ordered Ta0.5Nb0.5N (space group P-6m2) (P-6m2 configuration, 62% heteroatomic pairs) was studied in r²SCAN (remark: doubtful: it includes the strain energy of another functional's geometry), where its E − E(P-6m2 order, 25% unlike pairs) equals 0.723 meV atom⁻¹. Within GGA-PBEsol, ordered TaAs0.5P0.5 (space group Pmm2) (remark: doubtful: it includes the strain energy of another functional's geometry) is found to have an E − E(P-6m2 order, 25% unlike pairs) of 9.705 meV atom⁻¹. ordered Hf0.5Zr0.5N (space group P-3m1) was studied in PET-OMAD-S (machine-learned potential), where its E − E(P-6m2 order, 25% unlike pairs) equals -0.249 meV atom⁻¹. Within rSCAN, HfWN2 (space group Ama2) (remark: doubtful: it includes the strain energy of another functional's geometry) is found to have an E − E(P-6m2 order, 25% unlike pairs) of -103.4 meV atom⁻¹.